formula  space group  case  expt.  functional  remark  result
monoclinic HfZrV2C2N2  C2/m  -  -  SevenNet-0 (machine-learned potential)  -  V/N 10.9 Å³ per atom
hexagonal NaAuS  P63/mmc  -  -  PBEsol  -  lowest optical phonon frequency at Γ (imaginary shown as negative) 33.04 1/cm
Ag3Rh3Ni6Al4  Cm  -  -  HSE06  doubtful: it includes the strain energy of another functional's geometry  ΔH_f -0.26 eV per atom
trigonal Mg5SnS4Te2  P3m1  -  -  MACE-MPA-0+D3(BJ) (machine-learned potential)  -  ΔH_f -1.01 eV per atom
rhombohedral SnPS3  R-3  -  SnPS3 (Pc): density = 3.56 g/cm³  r²SCAN+rVV10  -  unit cell dimension a 6.583 angstrom; c 19.16 angstrom; volumetric mass density 3.407 g/cm3; mean nearest-neighbour distance 2.205 angstrom
CH4N2Se  P-421m  +2% biaxial strain in the (001) plane  -  HSE06+BSE  -  E_b (lowest direct exciton) 2.324 eV; energy of the first bright exciton 3.354 eV
Zr4Pd4In2BiSb  I-4  +0.5% biaxial strain in the (001) plane  -  MS0  -  calculated E_g 0.54 eV
magnetite (Fe3O4)  -  -1% [110] uniaxial strain  -  MACE-MPA-0 (machine-learned potential)  -  strain energy -5.431 meV atom⁻¹; tension-positive uniaxial stress -0.242 GPa
orthorhombic Ba2ZnMg  Imm2  in the Ba2ZnAl lattice  -  r²SCAN+SOC  -  average electron speed at the Fermi level 3.575 10⁵ m/s
rhombohedral AuInSn  R3m  -  -  MS-PBEl  -  V/N 23.9 Å³ per atom
Be3N2  P63/mmc  +3% biaxial strain in the (0001) plane, other dimensions held  -  rMS-RPBEl  -  direction-averaged hole mass m_h (harmonic mean) 0.747 m_0; strain energy 20.42 meV atom⁻¹; avg. in-plane stress (+ = tension) 15.08 GPa
cubic Mg6SnSiNF  F-43m  -  -  optB88-vdW  -  V/N 17.0 Å³ per atom